DFT results

Formula  Space group  Functional  Result
RbRhSeS  No. 160  DFT-r2SCAN  electron band mass 0.40 m_e
Ti8ON3  C2/m  DFT-r2SCAN  ε_2 at 0.5 eV excluding the intraband (Drude) term 15; ε_2 at 0.75 eV excluding the intraband (Drude) term 27; ε_2 at 1 eV excluding the intraband (Drude) term 29; ε_2 at 1.25 eV excluding the intraband (Drude) term 23; ε_2 at 1.5 eV excluding the intraband (Drude) term 22; ε_2 at 2 eV excluding the intraband (Drude) term 20
Sr2FePdO6  No. 148  r²SCAN+U  per-atom electron population of the occupied Fe(3d) states 5.6; DOS-weighted average of E − E_F over occupied Fe 3d states -5.53 eV; per-atom electron population of the occupied Pd(4d) states 7.7; DOS-weighted average of E − E_F over occupied Pd 4d states -4.12 eV; per-atom electron population of the occupied O(2p) states 5.1; DOS-weighted average of E − E_F over occupied O 2p states -2.27 eV
γ-CuTi-type TiAg  -  DFT-r2SCAN  perceptual lightness L* 83; CIELAB a* (+ red, − green) 1; b* -1; C*_ab 2
LaSc4Au5  No. 123  DFT-r2SCAN  Fermi-level DOS projected onto La 5d orbitals (per eV per La atom) 1.13; Fermi-level DOS projected onto La 4f orbitals (per eV per La atom) 0.12; Fermi-level DOS projected onto Sc 3d orbitals (per eV per Sc atom) 0.68; Fermi-level DOS projected onto Au 5d orbitals (per eV per Au atom) 0.081
Y8CTe3Se3  No. 166  r²SCAN+rVV10  real part of the dielectric function at 633 nm -0.84; dielectric loss factor ε″ at 633 nm wavelength 8.8
YCu3Pt4O12  No. 204  r²SCAN+U  total DOS at the Fermi energy calculated with SOC 0.29 per eV per atom
Sc4Ni2Zn5  No. 10  DFT-r2SCAN  spectral width of the hyperbolic regime 0.00 eV; mean ε2 over 800–2500 nm (interband only, no Drude term) 45
La3SnSb  No. 65  r²SCAN+rVV10  maximum ρλ over the transport axes 128 ×10⁻¹⁶ Ω m²
Tl2PaNpO6  No. 139  DFT-r2SCAN  magnetic moment 0.20 Bohr magnetons per atom
Pb2CuUS5  Cmc21  DFT-r2SCAN  DOS effective mass m_d* of the conduction band 9.1 m_e; effective DOS N_c (T = 300 K) 6.9e+20 cm^-3; ΔE to next CB (same spin) 0.00 eV; hole effective mass 1.4 m_e; valence-band density-of-states effective mass 1.9 m_e; effective density of states at the valence band edge at 300 K 6.6e+19 cm^-3
BaSrMgSb2  No. 36  r²SCAN+rVV10  bulk-to-shear modulus ratio 1.60; longitudinal speed of sound 3.64 km/s; transverse speed of sound 2.13 km/s; Debye-averaged speed of sound 2.36 km/s; Debye temperature θ_D 214 K; κ_L,min 0.41 W/m·K
K6Fe3Br14  No. 1  r²SCAN+U+rVV10  depth of the opposite-spin VBM below the overall VBM 0.77 eV; CBM offset between the two spin channels 2.05 eV
K7CaY2B15O30  No. 155  DFT-r2SCAN  incompressibility 42 GPa
C18H24F12N8NiP2  No. 2  r²SCAN+rVV10  mean Bader charge on nickel atoms 0.68 e; mean Bader charge on carbon atoms 0.52 e; mean Bader charge on phosphorus atoms 3.99 e; mean Bader charge on nitrogen atoms -1.34 e; mean Bader charge on hydrogen atoms 0.11 e; mean Bader charge on fluorine atoms -0.83 e
Hg3(SO4)2(OH)2·H2O  No. 15  r²SCAN+rVV10  hole mass 4° off the a-axis 2.9 m_e; effective hole mass parallel to b 6.1 m_e; hole effective mass at 4° from the normal to the ab plane 6.8 m_e
Zr6GeAs3P2  No. 12  DFT-r2SCAN  mean ε2 over 800–2500 nm (interband only, no Drude term) 28
RbSnH3  No. 62  DFT-r2SCAN  E_f -0.14 eV atom⁻¹
CrCoRu  No. 11  DFT-r2SCAN  elastic constant C44 99.6 GPa; elastic constant C55 103 GPa; elastic constant C66 90.0 GPa; elastic constant C15 -20.7 GPa; elastic constant C25 6.3 GPa; elastic constant C35 -2.9 GPa
MgIrZnSi  No. 187  DFT-r2SCAN  total DOS at the Fermi energy calculated with SOC 0.17 per eV per atom; atomization energy per atom with SOC 4.12 eV atom⁻¹
CuMnAsS4  No. 74  DFT-r2SCAN  magnetic moment at the Cu site -0.14 Bohr magnetons; magnetic moment at the Mn site 3.43 Bohr magnetons
Mg8IrPt2  No. 12  DFT-r2SCAN  avg. Bader vol. (Mg) 6.7 Å³; avg. Bader vol. (Ir) 52.9 Å³; avg. Bader vol. (Pt) 46.1 Å³
K4TlCl5  No. 87  r²SCAN+rVV10  mean atomic volume 30.7 Å^3/atom
Ti6As2O  No. 12  DFT-r2SCAN  ε_2 at 0.5 eV excluding the intraband (Drude) term 64; ε_2 at 0.75 eV excluding the intraband (Drude) term 42; ε_2 at 1 eV excluding the intraband (Drude) term 33; ε_2 at 1.25 eV excluding the intraband (Drude) term 28; ε_2 at 1.5 eV excluding the intraband (Drude) term 25; ε_2 at 2 eV excluding the intraband (Drude) term 23